Simulation summary

When Rh5AuC4 in P21/m, no. 11 is calculated with r²SCAN, the ΔH_f is 0.12 eV per atom.